Simulation summary

La3PtGe3 in C2/m by r²SCAN => electric field gradient Vzz at Pt 43.0 ×10²¹ V/m², quadrupole asymmetry parameter for platinum 0.19
CaYMg₂Au₄ in P4/mmm by r²SCAN => electric field gradient Vzz at Au -2.01 ×10²¹ V/m², quadrupole asymmetry parameter for gold 0.84, abs(CQ) for Au 26.6 MHz, maximum gold nuclear quadrupole resonance (NQR) frequency 14.8 MHz
HfNiRhPt in Pmmm by r²SCAN => electric field gradient Vzz at Hf -4.31 ×10²¹ V/m², quadrupole asymmetry parameter for hafnium 0.72, abs(CQ) for Hf 351 MHz, maximum hafnium nuclear quadrupole resonance (NQR) frequency 71.0 MHz
potassium hexafluoroiridate(V) in R3̄ by r²SCAN => electric field gradient Vzz at Ir 46.4 ×10²¹ V/m², quadrupole asymmetry parameter for iridium 0.21
Hf₃NiPdAuAl₃ in P6̄ by r²SCAN => electric field gradient Vzz at Au 14.8 ×10²¹ V/m², quadrupole asymmetry parameter for gold 0.00, abs(CQ) for Au 196 MHz, maximum gold nuclear quadrupole resonance (NQR) frequency 98.2 MHz
BaIrSnGe in P4/nmm by r²SCAN => electric field gradient Vzz at Ir 13.5 ×10²¹ V/m², quadrupole asymmetry parameter for iridium 0.00
RbHg₂InS₄ in I222 by r2SCAN+rVV10 => electric field gradient Vzz at Hg -67.4 ×10²¹ V/m², quadrupole asymmetry parameter for mercury 0.12
SrAu₄Sn₁₂ in Im3̄ by r²SCAN => electric field gradient Vzz at Au 7.93 ×10²¹ V/m², quadrupole asymmetry parameter for gold 0.00, abs(CQ) for Au 105 MHz, maximum gold nuclear quadrupole resonance (NQR) frequency 52.5 MHz
MnFe₁₄Ir in Cmmm by r²SCAN => electric field gradient Vzz at Ir -2.67 ×10²¹ V/m², quadrupole asymmetry parameter for iridium 0.90
Rb₂HgBe₂Br₆ in P1̄ by r2SCAN+rVV10 => electric field gradient Vzz at Hg -7.12 ×10²¹ V/m², quadrupole asymmetry parameter for mercury 0.61
Sc₂PtGa in P2₁/m by r²SCAN => electric field gradient Vzz at Pt 22.8 ×10²¹ V/m², quadrupole asymmetry parameter for platinum 0.63
Sc5IrAg4 in P4/mmm by r²SCAN => electric field gradient Vzz at Ir -4.63 ×10²¹ V/m², quadrupole asymmetry parameter for iridium 0.00, abs(CQ) for Ir 91.4 MHz, maximum iridium nuclear quadrupole resonance (NQR) frequency 45.7 MHz